crystal	system	functional	remark	site-to-site spread (1σ) in formation energy next to voids for charge state 0 [eV]
interstitial N2 in an amorphous In–Ga–Zn oxide with atomic ratio In:Ga:Zn = 1:1:4	Fermi level at the conduction band minimum, against N2 gas	HSE06	a learned potential made the glass; not checked against measurements; without dispersion	0.30